Computed values

transition-state theory with Eckart tunneling on r²SCAN-D4//ωB97X-D3(BJ) (ωB97X-V for some structures) gives the gas-phase formation of WH(CH3)5 and AlH2(CH3) from W(CH3)6 and AlH3 via ligand exchange (remark: not checked against measurements; overstated, as the saddle lies below the reactants) a log10 of the high-pressure-limit rate constant (cm³ molecule⁻¹ s⁻¹) at 100 °C of -11.2, a log10 of the high-pressure-limit rate constant (cm³ molecule⁻¹ s⁻¹) at 200 °C of -11.7, a log10 of the high-pressure-limit rate constant (cm³ molecule⁻¹ s⁻¹) at 300 °C of -11.9 and a log10 of the high-pressure-limit rate constant (cm³ molecule⁻¹ s⁻¹) at 400 °C of -12.1.

transition-state theory with Eckart tunneling on PW6B95-D3(BJ)//ωB97X-D3(BJ) predicts that the formation of RuH(OH)Cl4 from RuCl4 and H2O by gas-phase oxidative addition (remark: the same calculation in ωB97M-V missed its lab check on rates; a ground state's spin is unsure; spin-contaminated; needs a change of spin, so may be far slower; may be far slower at low pressure; a path in another spin may be far faster) has a triplet-channel log₁₀[k∞(100 °C)/(cm³ molecule⁻¹ s⁻¹)] of -48.8, a triplet-channel log₁₀[k∞(200 °C)/(cm³ molecule⁻¹ s⁻¹)] of -40.9, a triplet-channel log₁₀[k∞(300 °C)/(cm³ molecule⁻¹ s⁻¹)] of -35.7 and a triplet-channel log₁₀[k∞(400 °C)/(cm³ molecule⁻¹ s⁻¹)] of -32.0.

transition-state theory with Eckart tunneling on ωB97M-V//ωB97X-D3(BJ) predicts that the gas-phase ligand exchange Ru(MeCp)2 + Al(CH3)3 → Ru(MeCp)(CH3) + Al(MeCp)(CH3)2 (remark: not checked against measurements; in ωB97M-V at 300 °C it's limited by the products' separation, so only an upper bound; one step's saddle wasn't found in DFT) has a log10 of the high-pressure-limit rate constant (cm³ molecule⁻¹ s⁻¹) at 100 °C of -49.2, a log10 of the high-pressure-limit rate constant (cm³ molecule⁻¹ s⁻¹) at 200 °C of -40.3, a log10 of the high-pressure-limit rate constant (cm³ molecule⁻¹ s⁻¹) at 300 °C of -34.4 and a log10 of the high-pressure-limit rate constant (cm³ molecule⁻¹ s⁻¹) at 400 °C of -30.3.

transition-state theory with Eckart tunneling on PBE0-D3(BJ)//ωB97X-D3(BJ) predicts that the gas-phase formation of SnH3(CH3) and SiH3CH3 from SnH2(CH3)2 and SiH4 via ligand exchange (remark: not checked against measurements) has a log10 of the high-pressure-limit rate constant (cm³ molecule⁻¹ s⁻¹) at 100 °C of -48.7, a log10 of the high-pressure-limit rate constant (cm³ molecule⁻¹ s⁻¹) at 200 °C of -41.2, a log10 of the high-pressure-limit rate constant (cm³ molecule⁻¹ s⁻¹) at 300 °C of -36.2 and a log10 of the high-pressure-limit rate constant (cm³ molecule⁻¹ s⁻¹) at 400 °C of -32.7.

transition-state theory with Eckart tunneling on r²SCAN-D4//ωB97X-D3(BJ) gives the gas-phase protolysis Ni(CH2CHCH2)Cp + CH3SH → Ni(CH2CHCH2)(CH3S) + CpH (remark: the same calculation in ωB97M-V missed its lab check on rates; part of the path wasn't followed, so the barrier may be higher) a log10 of the high-pressure-limit rate constant (cm³ molecule⁻¹ s⁻¹) at 100 °C of -21.1, a log10 of the high-pressure-limit rate constant (cm³ molecule⁻¹ s⁻¹) at 200 °C of -19.3, a log10 of the high-pressure-limit rate constant (cm³ molecule⁻¹ s⁻¹) at 300 °C of -18.4 and a log10 of the high-pressure-limit rate constant (cm³ molecule⁻¹ s⁻¹) at 400 °C of -17.8.

transition-state theory with Eckart tunneling on PBE0-D3(BJ)//ωB97X-D3(BJ) predicts that the formation of IrH2I(CO)3 from IrH(CO)3 and HI by gas-phase oxidative addition (remark: the same calculation in ωB97M-V missed its lab check on rates; overstated, as the saddle lies below the reactants; may be far slower at low pressure) has a log10 of the high-pressure-limit rate constant (cm³ molecule⁻¹ s⁻¹) at 100 °C of -9.7, a log10 of the high-pressure-limit rate constant (cm³ molecule⁻¹ s⁻¹) at 200 °C of -10.1, a log10 of the high-pressure-limit rate constant (cm³ molecule⁻¹ s⁻¹) at 300 °C of -10.5 and a log10 of the high-pressure-limit rate constant (cm³ molecule⁻¹ s⁻¹) at 400 °C of -10.9.

transition-state theory with Eckart tunneling on PBE0-D3(BJ)//ωB97X-D3(BJ) predicts that the gas-phase reaction Al(CH3)3 + Si(OH)3(Si(OH)3) → Al(Si(OH)3)(CH3)2 + Si(OH)3(CH3) (second reactant: a molecular model of an oxygen vacancy, which is an Si-Si bond; surface modeled: silica) (remark: not checked against measurements; the pair has a much lower bound form, so the molecule may stay on the site instead; another of the model's groups binds in the highest saddle, which may lie too low) has a log10 of the high-pressure-limit rate constant (cm³ molecule⁻¹ s⁻¹) at 100 °C of -21.7, a log10 of the high-pressure-limit rate constant (cm³ molecule⁻¹ s⁻¹) at 200 °C of -20.7, a log10 of the high-pressure-limit rate constant (cm³ molecule⁻¹ s⁻¹) at 300 °C of -20.1 and a log10 of the high-pressure-limit rate constant (cm³ molecule⁻¹ s⁻¹) at 400 °C of -19.6.

transition-state theory with Eckart tunneling on ωB97M-V//ωB97X-D3(BJ) predicts that the protolytic ligand substitution of HfI4(g) with (CH3)3CNH2(g) that produces Hf((CH3)3CNH)I3(g) and releases HI(g) (remark: this method missed its lab check on rates) has a log10 of the high-pressure-limit rate constant (cm³ molecule⁻¹ s⁻¹) at 100 °C of -22.1, a log10 of the high-pressure-limit rate constant (cm³ molecule⁻¹ s⁻¹) at 200 °C of -20.6, a log10 of the high-pressure-limit rate constant (cm³ molecule⁻¹ s⁻¹) at 300 °C of -19.6 and a log10 of the high-pressure-limit rate constant (cm³ molecule⁻¹ s⁻¹) at 400 °C of -18.8.

transition-state theory with Eckart tunneling on PW6B95-D3(BJ)//ωB97X-D3(BJ) gives vapor-phase BCl3 addition to WOF4 producing W(BCl2O)ClF4 (remark: not checked against measurements; may be far slower at low pressure) a log10 of the high-pressure-limit rate constant (cm³ molecule⁻¹ s⁻¹) at 100 °C of -21.9, a log10 of the high-pressure-limit rate constant (cm³ molecule⁻¹ s⁻¹) at 200 °C of -20.3, a log10 of the high-pressure-limit rate constant (cm³ molecule⁻¹ s⁻¹) at 300 °C of -19.3 and a log10 of the high-pressure-limit rate constant (cm³ molecule⁻¹ s⁻¹) at 400 °C of -18.5.

transition-state theory with Eckart tunneling on r²SCAN-D4//ωB97X-D3(BJ) predicts that the gas-phase protonolysis VOCl3 + CH3CH(CH3)OH → VO(CH3CH(CH3)O)Cl2 + HCl (remark: the same calculation in ωB97M-V missed its lab check on rates) has a log10 of the high-pressure-limit rate constant (cm³ molecule⁻¹ s⁻¹) at 100 °C of -17.4, a log10 of the high-pressure-limit rate constant (cm³ molecule⁻¹ s⁻¹) at 200 °C of -17.0, a log10 of the high-pressure-limit rate constant (cm³ molecule⁻¹ s⁻¹) at 300 °C of -16.7 and a log10 of the high-pressure-limit rate constant (cm³ molecule⁻¹ s⁻¹) at 400 °C of -16.4.

transition-state theory with Eckart tunneling on PW6B95-D3(BJ)//ωB97X-D3(BJ) predicts that the bimolecular gas-phase abstraction step GeH3 + SnCl4 → GeH3Cl + SnCl3 has a log10 of the high-pressure-limit rate constant (cm³ molecule⁻¹ s⁻¹) at 100 °C of -11.5, a log10 of the high-pressure-limit rate constant (cm³ molecule⁻¹ s⁻¹) at 200 °C of -11.6, a log10 of the high-pressure-limit rate constant (cm³ molecule⁻¹ s⁻¹) at 300 °C of -11.7 and a log10 of the high-pressure-limit rate constant (cm³ molecule⁻¹ s⁻¹) at 400 °C of -11.7.

transition-state theory with Eckart tunneling on PBE0-D3(BJ)//ωB97X-D3(BJ) predicts that the gas-phase protonolysis MoOCl3 + HN(CH3)2 → MoO(N(CH3)2)Cl2 + HCl (remark: the same calculation in ωB97M-V missed its lab check on rates; the pair may be trapped as a complex) has a log10 of the high-pressure-limit rate constant (cm³ molecule⁻¹ s⁻¹) at 100 °C of -16.8, a log10 of the high-pressure-limit rate constant (cm³ molecule⁻¹ s⁻¹) at 200 °C of -16.5, a log10 of the high-pressure-limit rate constant (cm³ molecule⁻¹ s⁻¹) at 300 °C of -16.2 and a log10 of the high-pressure-limit rate constant (cm³ molecule⁻¹ s⁻¹) at 400 °C of -15.9.

transition-state theory with Eckart tunneling on ωB97M-V//ωB97X-D3(BJ) gives the gas-phase ligand exchange Ta((CH3)3CN)(N(CH3)2)3 + SiH2Cl2 → Ta((CH3)3CN)(N(CH3)2)2Cl + SiH2ClN(CH3)2 (remark: not checked against measurements; overstated, as the saddle lies below the reactants) a log10 of the high-pressure-limit rate constant (cm³ molecule⁻¹ s⁻¹) at 100 °C of -16.3, a log10 of the high-pressure-limit rate constant (cm³ molecule⁻¹ s⁻¹) at 200 °C of -16.4, a log10 of the high-pressure-limit rate constant (cm³ molecule⁻¹ s⁻¹) at 300 °C of -16.4 and a log10 of the high-pressure-limit rate constant (cm³ molecule⁻¹ s⁻¹) at 400 °C of -16.4.

transition-state theory with Eckart tunneling on PBE0-D3(BJ)//ωB97X-D3(BJ) gives the gas-phase protolysis BCl2NH2 + NH3 → BCl(NH2)2 + HCl (remark: the same calculation in ωB97M-V missed its lab check on rates) a log10 of the high-pressure-limit rate constant (cm³ molecule⁻¹ s⁻¹) at 100 °C of -17.3, a log10 of the high-pressure-limit rate constant (cm³ molecule⁻¹ s⁻¹) at 200 °C of -16.4, a log10 of the high-pressure-limit rate constant (cm³ molecule⁻¹ s⁻¹) at 300 °C of -15.8 and a log10 of the high-pressure-limit rate constant (cm³ molecule⁻¹ s⁻¹) at 400 °C of -15.4.

transition-state theory with Eckart tunneling on ωB97M-V//ωB97X-D3(BJ) predicts that the homogeneous gas-phase protolytic reaction between RhF6 and H2O2 producing Rh(OOH)F5 and HF (remark: this method missed its lab check on rates; in ωB97M-V at 300 °C it's limited by collisions, so only an upper bound; part of the path wasn't followed, so the barrier may be higher; needs a change of spin, so may be far slower; overstated, as the saddle lies below the reactants) has a log10 of the second-order rate constant (cm^3 molecule^-1 s^-1) for the S = 3/2 pathway at 100 °C in the infinite-pressure limit of -9.4, a log10 of the second-order rate constant (cm^3 molecule^-1 s^-1) for the S = 3/2 pathway at 200 °C in the infinite-pressure limit of -9.3, a log10 of the second-order rate constant (cm^3 molecule^-1 s^-1) for the S = 3/2 pathway at 300 °C in the infinite-pressure limit of -9.3 and a log10 of the second-order rate constant (cm^3 molecule^-1 s^-1) for the S = 3/2 pathway at 400 °C in the infinite-pressure limit of -9.3.

transition-state theory with Eckart tunneling on CCSD(T)//ωB97X-D3(BJ) predicts that the homogeneous gas-phase protolytic reaction between Nb(CH3)3Cl2 and N2H4 producing Nb(NH2NH)(CH3)2Cl2 and CH4 (remark: the same calculation in ωB97M-V missed its lab check on rates; its basis overbinds saddles with such heavy atoms, so the barrier is probably too low) has a log10 of the high-pressure-limit rate constant (cm³ molecule⁻¹ s⁻¹) at 100 °C of -16.6, a log10 of the high-pressure-limit rate constant (cm³ molecule⁻¹ s⁻¹) at 200 °C of -16.4, a log10 of the high-pressure-limit rate constant (cm³ molecule⁻¹ s⁻¹) at 300 °C of -16.2 and a log10 of the high-pressure-limit rate constant (cm³ molecule⁻¹ s⁻¹) at 400 °C of -16.1.

transition-state theory with Eckart tunneling on PBE0-D3(BJ)//ωB97X-D3(BJ) predicts that the homogeneous gas-phase protolytic reaction between Nb(CH3)3Cl2 and CH3OH producing Nb(CH3O)(CH3)3Cl and HCl (remark: the same calculation in ωB97M-V missed its lab check on rates) has a log10 of the high-pressure-limit rate constant (cm³ molecule⁻¹ s⁻¹) at 100 °C of -17.0, a log10 of the high-pressure-limit rate constant (cm³ molecule⁻¹ s⁻¹) at 200 °C of -16.4, a log10 of the high-pressure-limit rate constant (cm³ molecule⁻¹ s⁻¹) at 300 °C of -15.9 and a log10 of the high-pressure-limit rate constant (cm³ molecule⁻¹ s⁻¹) at 400 °C of -15.6.

transition-state theory with Eckart tunneling on PW6B95-D3(BJ)//ωB97X-D3(BJ) predicts that the gas-phase exchange SiH2(OCH3)2 + SiH4 = 2 SiH3OCH3 (remark: not checked against measurements; part of the path wasn't followed, so the barrier may be higher) has a log10 of the high-pressure-limit rate constant (cm³ molecule⁻¹ s⁻¹) at 100 °C of -27.6, a log10 of the high-pressure-limit rate constant (cm³ molecule⁻¹ s⁻¹) at 200 °C of -24.6, a log10 of the high-pressure-limit rate constant (cm³ molecule⁻¹ s⁻¹) at 300 °C of -22.7 and a log10 of the high-pressure-limit rate constant (cm³ molecule⁻¹ s⁻¹) at 400 °C of -21.2.

transition-state theory with Eckart tunneling on r²SCAN-D4//ωB97X-D3(BJ) gives the gas-phase protolysis Pt(CH3)3Cp + HI → Pt(CH3)2CpI + CH4 (remark: the same calculation in ωB97M-V missed its lab check on rates) a log10 of the high-pressure-limit rate constant (cm³ molecule⁻¹ s⁻¹) at 100 °C of -25.5, a log10 of the high-pressure-limit rate constant (cm³ molecule⁻¹ s⁻¹) at 200 °C of -23.1, a log10 of the high-pressure-limit rate constant (cm³ molecule⁻¹ s⁻¹) at 300 °C of -21.5 and a log10 of the high-pressure-limit rate constant (cm³ molecule⁻¹ s⁻¹) at 400 °C of -20.4.

transition-state theory with Eckart tunneling on PW6B95-D3(BJ)//ωB97X-D3(BJ) predicts that the gas-phase insertion TaH3Cp2 + SiHCl → TaH2(SiH2Cl)Cp2 (remark: the same calculation in ωB97M-V missed its lab check on rates; in ωB97M-V at 300 °C it's limited by collisions, so only an upper bound; overstated, as the saddle lies below the reactants; may be far slower at low pressure) has a log10 of the high-pressure-limit rate constant (cm³ molecule⁻¹ s⁻¹) at 100 °C of -9.5, a log10 of the high-pressure-limit rate constant (cm³ molecule⁻¹ s⁻¹) at 200 °C of -9.5, a log10 of the high-pressure-limit rate constant (cm³ molecule⁻¹ s⁻¹) at 300 °C of -9.4 and a log10 of the high-pressure-limit rate constant (cm³ molecule⁻¹ s⁻¹) at 400 °C of -9.4.

transition-state theory with Eckart tunneling on PBE0-D3(BJ)//ωB97X-D3(BJ) predicts that the vapor-phase protonolysis of Al(CH3CH(CH3)O)(CH3)2 with CH3OH, yielding Al(CH3CH(CH3)O)(CH3O)(CH3) + CH4 (remark: the same calculation in ωB97M-V missed its lab check on rates; overstated, as the saddle lies below the reactants) has a log10 of the high-pressure-limit rate constant (cm³ molecule⁻¹ s⁻¹) at 100 °C of -12.7, a log10 of the high-pressure-limit rate constant (cm³ molecule⁻¹ s⁻¹) at 200 °C of -13.2, a log10 of the high-pressure-limit rate constant (cm³ molecule⁻¹ s⁻¹) at 300 °C of -13.5 and a log10 of the high-pressure-limit rate constant (cm³ molecule⁻¹ s⁻¹) at 400 °C of -13.7.

transition-state theory with Eckart tunneling on PW6B95-D3(BJ)//ωB97X-D3(BJ) predicts that the gas-phase ligand exchange MoH(O)2I + SiH4 → MoH2(O)2 + SiH3I (remark: not checked against measurements) has a log10 of the high-pressure-limit rate constant (cm³ molecule⁻¹ s⁻¹) at 100 °C of -24.4, a log10 of the high-pressure-limit rate constant (cm³ molecule⁻¹ s⁻¹) at 200 °C of -22.1, a log10 of the high-pressure-limit rate constant (cm³ molecule⁻¹ s⁻¹) at 300 °C of -20.5 and a log10 of the high-pressure-limit rate constant (cm³ molecule⁻¹ s⁻¹) at 400 °C of -19.4.

transition-state theory with Eckart tunneling on r²SCAN-D4//ωB97X-D3(BJ) gives the bimolecular gas-phase abstraction step CH3 + CrO2Cl2 → CH3Cl + CrO2Cl (remark: not checked against measurements) a log10 of the high-pressure-limit rate constant (cm³ molecule⁻¹ s⁻¹) at 100 °C of -10.6, a log10 of the high-pressure-limit rate constant (cm³ molecule⁻¹ s⁻¹) at 200 °C of -10.9, a log10 of the high-pressure-limit rate constant (cm³ molecule⁻¹ s⁻¹) at 300 °C of -11.0 and a log10 of the high-pressure-limit rate constant (cm³ molecule⁻¹ s⁻¹) at 400 °C of -11.1.

transition-state theory with Eckart tunneling on PBE0-D3(BJ)//ωB97X-D3(BJ) predicts that the gas-phase oxidative addition Rh(hfac)(CO)2 + NH3 → RhH(hfac)(NH2)(CO)2 (hfac: hexafluoroacetylacetonate) (remark: the same calculation in ωB97M-V missed its lab check on rates; may be far slower at low pressure) has a log10 of the high-pressure-limit rate constant (cm³ molecule⁻¹ s⁻¹) at 100 °C of -36.2, a log10 of the high-pressure-limit rate constant (cm³ molecule⁻¹ s⁻¹) at 200 °C of -31.4, a log10 of the high-pressure-limit rate constant (cm³ molecule⁻¹ s⁻¹) at 300 °C of -28.2 and a log10 of the high-pressure-limit rate constant (cm³ molecule⁻¹ s⁻¹) at 400 °C of -25.9.